With r2SCAN on HSE06 geometries, we obtain for a vacant Al site next to a N-on-O substitution in theta-Al2O3 (space group #12) (charge -2, spin 1, on the Al site with 4 O at a mean 1.77 Å and the O site with 3 Al at a mean 1.83 Å, about Cs symmetry, nucleus: Al with 6 O at 1.81 to 2.08 Å, part of the defect, 6.33 Å from the atom with the most spin) a quadrupole coupling constant CQ(²⁷Al) of -11.4 MHz and a site spin magnetisation (Voronoi-cell integration) of 0.000 electrons. Calculations on CH3OH* → CH2OH* + H* on Mo(110) precovered with 8.0 O/nm² (surface cell area 1.12 nm²) with harmonic transition-state theory on RPBE//rev-vdW-DF2 yield a log10 of the forward rate constant in s⁻¹ at 200 °C of -1.5, a log10 of the forward rate constant in s⁻¹ at 300 °C of 0.8, a log10 of the forward rate constant in s⁻¹ at 400 °C of 2.5 and a log10(k_rev/s⁻¹) at 300 °C, per site at unit coverages of 3.4. With PBEsol ΔSCF on HSE06 geometries, we obtain for an As atom (bonded to 2 Ga at 2.52 to 2.56 Å, 1 As at 2.57 Å and 1 In at 2.78 Å; 1.8 Å from the defect's centre; 1.4 Å into the In0.5Ga0.5As from the interface) at an As dangling bond (backed by two Ga and one In) with added F (charge 0; 0.3 Å into the amorphous Al2O3 from the interface) in a stack of Al2O3 on In0.5Ga0.5As(110) (remark: atoms' shifts narrowly missed their lab check; one small model of the interface; the alloy is an ordered stand-in; the passivant doesn't stay bonded at the defect; the defect has rebonded away from its first site) a ΔBE (As 3d, same atom, with defect minus without) of -0.23 eV, an As 3d binding-energy shift excluding final-state screening, vs. the same atom with no defect of 0.26 eV and a final-state relaxation contribution to the As 3d BE shift vs. the same atom with no defect of -0.49 eV. Calculations on the reaction CoO(EtCp)* → CoO* + (EtCp)* on Co(0001) with harmonic transition-state theory on RPBE//rev-vdW-DF2 (remark: the saddle has no imaginary mode on a rigid slab; the barrier may be far too high, as the path may not begin at the reactant's lowest pose) yield a log10 of the forward rate constant in s⁻¹ at 200 °C of -4.4, a log10 of the forward rate constant in s⁻¹ at 300 °C of -1.5, a log10 of the forward rate constant in s⁻¹ at 400 °C of 0.6 and a log10(k_rev/s⁻¹) at 300 °C, per site at unit coverages of 6.7. Calculations on the band of the antisymmetric C-H stretch of CH3 bonded to N (mixed with the C-H stretch of CH3 bonded to Si and W; 2 modes per cell) at the reacting site after the step SiMe3(NMe2) → SiMe3* + NMe2* on clean W(110) surface (cell area 1.1 nm²) with r2SCAN+rVV10 (remark: not checked against measurements; the product may have lower forms) yield an IR band intensity per simulation cell (electric field along the surface normal) of 3.7 km/mol. Calculations on SiH3Cl* → SiH2Cl* + H* on Co/Si-terminated CoSi(100) with 1.9 EtCp/nm² preadsorbed (surface cell area 1.56 nm²) with harmonic transition-state theory on RPBE//rev-vdW-DF2 yield a log10(k_rev/s⁻¹) at 300 °C, per site at unit coverages of 9.5 and a log10 γ (reaction probability per gas-phase collision with the surface, no blocking by the layer, 300 °C) of -1.2. Calculations on an ordered monolayer of the phosphonic acid C4H11O3P (R-PO(OH)2 → RPO3H* + ½ H2, R = butyl) on bare Re(0001) surface (molecular coverage 4.36 nm⁻², 2 per periodic cell) with rev-vdW-DF2 yield a N_gauche in the tails of 0 per cell, a mean molecule–substrate bond count of 3 per molecule and an average length of the bonds between the molecule's oxygen and surface rhenium of 2.28 angstrom. Calculations on a polar Pca2_1 Hf0.5Zr0.5O2(001) slab between the (110) faces of two tungsten electrodes shorted together (8 cation planes thick, ordered alloy, bcc W strained to fit the film, abrupt single-domain model, polarization counted from cubic fluorite, with 1 O added for each outermost cation at its top interface, at the bottom electrode) with r2SCAN+rVV10 (remark: this method missed its lab check; includes any change in the interface's bonding) yield an electron barrier change ΔΦn upon polarization switching (away from the electrode minus toward it) of -0.56 eV and an effective interfacial screening length of -0.047 angstrom. With HSE06, we obtain for an Ag-on-Al substitution in wurtzite AlN (space group #186) (charge 0, spin 1, about C1 symmetry, nucleus: Al with 4 N at 1.87 to 1.89 Å, 1.87 Å from the atom with the most spin, the higher in axial coupling's size of 2 such) (remark: the isotropic part lacks core polarization) a ²⁷Al isotropic hyperfine coupling constant of -10.4 MHz and a ²⁷Al dipolar hyperfine coupling b (A∥ = a_iso + 2b) of 0.50 MHz. Calculations on the reaction Si-C + H2S → Si-SH + H-C of one molecule with one Si-C bond in a-SiC:H (42 at.% H, Si40C44H60) (at one 1.9 Å bond picked for a low transition state, with the attacked Si bonded to 4 C, and the leaving C to 4 Si at angles of 86°, 121° and 122° to the bond, before the molecule comes) with r2SCAN+rVV10 (remark: the glass is a bond-switching model) yield a Bader charge on the attacked Si atom of 2.72 e and a Bader effective charge of the departing C atom of -2.68 e. Calculations on Al3Sc (space group Pm-3m) (L12 structure, under a constant hydrostatic pressure of 4 GPa, in tension along [100], other stresses relaxed, stress and strain counted from the hydrostatic state) with r²SCAN (remark: past the first instability in r2SCAN) yield a strain perpendicular to both the pulling direction and [010] at 30% axial extension of -3.8 %, a strain perpendicular to both the pulling direction and [010] at 32.5% axial extension of -4.0 % and a strain perpendicular to both the pulling direction and [010] at 35% axial extension of -4.4 %. Calculations on the 48 In atoms in amorphous In-Zn oxide (In:Zn = 2:1) (defect-free, quenched sample 3) with r²SCAN (remark: such values missed their lab check, which had only other elements; a learned potential made the glass) yield a mean absolute ¹¹⁵In NQCC (C_Q) over all In nuclei of 200 MHz, a mean absolute ¹¹⁵In quadrupolar coupling constant C_Q over the 23 sites coordinated by 5 O atoms of 226 MHz and a mean absolute ¹¹⁵In quadrupolar coupling constant C_Q over the 24 sites coordinated by 6 O atoms of 172 MHz. With r²SCAN, we obtain for a vanadium-on-Al substitution in YAG (Y3Al5O12) (16a site, CN = 6 (O), d_avg = 1.92 Å) a number of singly occupied orbitals in the +2 charge state of 0.0, a number of singly occupied orbitals in the +1 charge state of 1, a number of singly occupied orbitals in the 0 charge state of 2, a number of singly occupied orbitals in the -1 charge state of 3, a μ_V in the PAW sphere at defect charge state q = +1 of 0.98 Bohr magnetons and a μ_V in the PAW sphere at defect charge state q = 0 of 1.82 Bohr magnetons. Calculations on a Mo atom (bonded to 2 O at 2.16 to 2.27 Å and 9 Mo at 2.66 to 3.24 Å; bonded to the added O; in the electrode's outer plane) at interstitial O (1.5 Å outside the electrode's outer plane) in a stack of m-HfO2(010) clad between Mo(110) electrode layers with LAK ΔSCF on r2SCAN geometries (remark: atoms' shifts narrowly missed their lab check; one small model of the interface) yield a Mo 3d5/2 core-electron binding energy (CEBE) from the Fermi level, with one-line calibration to experiment of 228.38 eV and a Mo 3d core-level shift relative to the mean binding energy inside the defect-free electrode of 0.20 eV. With HSE06 ΔSCF on r2SCAN+rVV10 geometries, we obtain for a Si atom (in a molecule with no bond to the surface; bonded to 3 O and C) of intact adsorbed SiMe(OMe)3 on hydroxylated α-cristobalite SiO2(101) (single silanols, 4.9 OH/nm²) (surface coverage 0.61 nm⁻²) (remark: its lab check passed, but had no case like this) an EB(Si 2p3/2) (adsorbate-free surface E_vac = 0, calibrated to one experimental line) of 108.29 eV and a Si 2p3/2 CLS relative to the substrate component of -0.40 eV. Calculations on gaseous Ru(allyl)Br (name: (allyl)bromoruthenium) with G0W0@ωB97X-D3(BJ)//ωB97X-D3(BJ) (remark: not checked against measurements) yield a binding energy of occupied level 1, counted from the highest, with levels of like energy grouped of 8.3 eV, a binding energy of occupied level 2, counted from the highest, with levels of like energy grouped of 8.8 eV, a binding energy of occupied level 3, counted from the highest, with levels of like energy grouped of 8.8 eV, a binding energy of occupied level 4, counted from the highest, with levels of like energy grouped of 8.9 eV, a binding energy of occupied level 5, counted from the highest, with levels of like energy grouped of 9.5 eV and a binding energy of occupied level 6, counted from the highest, with levels of like energy grouped of 9.7 eV. Calculations on (0001)-oriented wurtzite-type Al0.86Sc0.14N between N-terminated MoN(0001) electrodes at zero bias (t = 8 cation layers, ordered zigzag chains of minority cations, MoN (NiAs type) strained to film, monodomain, abrupt interfaces) with spin-polarized r2SCAN+rVV10 on geometries relaxed without spin (remark: the same calculation in HSE06 missed its lab check; an electrode reconstructed; sensitive to spin) yield an n-type Schottky barrier with polarisation pointing away from the interface of 2.54 eV, an electron barrier Φe at the interface with positive bound polarization charge of 3.46 eV, a hole Schottky barrier height with polarization pointing away from the interface of 1.38 eV and a hole Schottky barrier height with polarization pointing toward the interface of 0.46 eV. Calculations on the F-transfer step from adsorbed CH3F to the Rh(100) surface, CH3F* → CH3* + F* with RPBE//rev-vdW-DF2 (remark: not checked against measurements) yield a reaction energy with each species adsorbed separately of -0.39 eV. Calculations on a bilayer of MoSSe (S-Mo-Se from the bottom) on MoSSe (Se-Mo-S from the bottom) sliding from AbA BcB to AbA CaC stacking (under a vertical pressure of 4 GPa, sites lettered from the bottom, anions in capitals) with optB86b-vdW (remark: not checked against measurements; sensitive to the choice of valence shells) yield a shear domain wall energy γDW from the Frenkel-Kontorova model of 1.454 eV/nm, a tensile DW energy (FK model) of 2.334 eV/nm and a tensile domain wall thickness in the FK model of 3.91 nm. Calculations on La on Hf's site next to Y on Zr's site in HfZrO4 (space group Pc) (polar orthorhombic phase, Hf and Zr in alternate (001) planes, charge -1, spin 1/2, about C1 symmetry, nucleus: Hf with 7 O at 2.07 to 2.20 Å, 2.13 Å from the atom with the most spin) with HSE06 (remark: this charge is never the stable one; the defect's images may have set the spin's place) yield a site spin magnetisation (Voronoi-cell integration) of -0.007 electrons, an atomic p spin population ρp (PAW sphere) of -0.001 electrons and an atomic d spin population ρd (PAW sphere) of -0.007 electrons. With rev-vdW-DF2//r2SCAN+rVV10, we obtain for the reaction HF(g) → HF(surface, split or whole) on initially pristine α-MoO3(010) with HF adsorbed at 7.0 nm⁻² (1.29 nm² surface cell) (remark: not checked against measurements; a rebuilt layer, which a real surface needn't reach; the slab may be too thin) a mean energy change of the reaction on going from zero to this coverage of -0.51 eV and an average ΔE of reaction over the coverage range from 5.4 per nm² to the present coverage of -0.55 eV. With harmonic transition-state theory on rev-vdW-DF2, we obtain for SiClI2(ads) → SiClI(ads) + I(ads) on CoSi2(110) with mixed Co/Si termination (remark: this method missed its lab check on barriers; the saddle has no imaginary mode on a rigid slab) a log10 of the forward rate constant in s⁻¹ at 200 °C of 11.2, a log10 of the forward rate constant in s⁻¹ at 300 °C of 11.4, a log10 of the forward rate constant in s⁻¹ at 400 °C of 11.5 and a log10(k_rev/s⁻¹) at 300 °C, per site at unit coverages of 9.2. With r²SCAN, we obtain for an O atom (bonded to 2 In and 1 Ga at 1.82 to 2.22 Å) in amorphous In-Ga-Zn oxide (In:Ga:Zn = 3:2:1) (defect-free, quenched sample 7) (remark: such values missed their lab check; a learned potential made the glass; the sign means little, as η is near 1) an oxygen-17 quadrupolar coupling C_Q of -4.94 MHz and an EFG asymmetry parameter η of 0.91. With optB88-vdW//rev-vdW-DF2, we obtain for Al(acac)(CH3)2* → Al(CH3)2* + acac* on the Al/Ru-terminated RuAl(110) surface (acac: acetylacetonate) (remark: the same calculation in rev-vdW-DF2 missed its lab check) a forward activation barrier from the adsorbed reactant of 1.33 eV and a transition-state energy referenced to the vapor-phase reactant of -0.95 eV. With rev-vdW-DF2//r2SCAN+rVV10, we obtain for the reaction O-H* + Ta(NMe2)5 → O-Ta(NMe2)4* + HNMe2 (first ligand exchange) on 2×1-reconstructed silicon (100) surface with each dimer capped by one OH and one H, every OH at the same end along the row (1.18 nm² supercell) (remark: not checked against measurements) a pre-reaction adsorption energy (negative = energetically favorable) of -0.85 eV, an E(separated products) − E(separated reactants) of -1.27 eV, an overall reaction energy at the most favourable site found (isolated reactants → isolated products) of -1.59 eV, a reaction energy from isolated reactants to adsorbed products (before desorption) of -2.19 eV and a ΔE for desorption of the volatile product of 0.93 eV. With r²SCAN, we obtain for a Ga atom (bonded to 4 O; 3.73 Å from the defect) at an O vacancy holding two H (charge 0; as two H on metals; the missing O was bonded to 2 In and 2 Ga; nearest metals Ga at 1.8 Å, In at 2.3 Å, Ga at 2.5 Å, In at 2.6 Å and Ga at 3.5 Å) in amorphous In-Ga-O with In:Ga = 3:1 (remark: not checked against measurements; a learned potential made the glass; with the core hole its sign may differ) a Ga 1s binding energy shift without final-state effects, relative to the Ga average in the defect-free film of -0.33 eV and a Ga 1s binding energy shift in the initial-state approximation, relative to the same atom without the defect of -0.03 eV. Calculations on an O atom (in C4H13N2OSn; bonded to H and Sn, and to Hf of the surface) of the adsorbed product of the step O-Sn(NMe2)3* + H2O → O-Sn(NMe2)2(OH)* + HNMe2 (earlier: Sn(NMe2)4 binds at O-H and loses NMe2 as HNMe2) on (-111)-oriented monoclinic HfO2 after surface hydroxylation (2.3 × 10¹⁴ terminal and 2.3 × 10¹⁴ bridging OH groups/cm²) (surface coverage 0.76 nm⁻²) with r2SCAN ΔSCF on r2SCAN+rVV10 geometries (remark: its lab check passed, but had no case like this; the product may have lower forms) yield an EB(O 1s) (adsorbate-free surface E_vac = 0, calibrated to one experimental line) of 537.42 eV, an O 1s CLS relative to the substrate component of 2.22 eV, an initial-state contribution to the O 1s core-level shift relative to the substrate peak of 1.20 eV and a final-state term of ΔEB(O 1s) relative to the substrate peak of 1.02 eV. With r2SCAN with HSE06 band edges, we obtain for a Bi-on-Ga substitution in cubic GaP (best-case growth conditions for incorporation, μ_Bi = 0 eV and μ_Ga = -1.05 eV with the elemental standard states as zero) (remark: not checked against measurements) a midgap formation energy of 2.15 eV. Calculations on HCOOH* dissociation to HCOO* + H* on CH2CHCH2/Ir(111) with 2.9 CH2CHCH2 species/nm² (surface cell area 1.03 nm²) with harmonic transition-state theory on RPBE//rev-vdW-DF2 yield a log10(k_rev/s⁻¹) at 300 °C, per site at unit coverages of 10.0. Calculations on the entrance-channel complex of the gas-phase RuCl2(CO)3 + HCOOH → Ru(HCOO)Cl(CO)3 + HCl protolysis (singlet spin state) with ωB97X-D3(BJ) yield a r(Ru–Cl) of the scissile bond of 2.40 angstrom, a Mayer bond order for the ruthenium–chlorine bond that undergoes cleavage in the reaction of 0.75, a r(H–O) of the scissile bond of 1.01 angstrom, a Mayer bond order for the hydrogen–oxygen bond that undergoes cleavage in the reaction of 0.84, a Ru-O internuclear distance for the bond formed in going from reactants to products of 2.15 angstrom and a MBO(Ru–O) for the bond formed during the reaction of 0.30. With ωB97M-V//r2SCAN+rVV10, we obtain for the reaction Co* + 2 Cl* + 2 N2H4(g) → Co vacancy + CoCl2(N2H4)2(g) at a top Co atom (originally bonded to 5 Cl) on CoCl2(10-14) surface (1.49 nm² surface cell) (remark: not checked against measurements; another spin state is close in energy) an overall reaction energy, normalised to the number of atoms removed of 0.61 eV. Calculations on a layer of atomic H on the Ru(10-10) surface (10.1 H atoms/nm²) with BEEF-vdW on rescaled rev-vdW-DF2 geometries (remark: the same calculation in rev-vdW-DF2 missed its lab check on pure metals) yield an E_ads per H atom (reference ½ H2 gas, exothermic < 0) of -0.37 eV.